First-principles data

We ran r2SCAN on USm2O6 (space group Immm, #71) (remark: 4f levels left out) and found that its energy above hull (E_hull) is 0.0 meV per atom and its density ρ is 8.91 g/cc.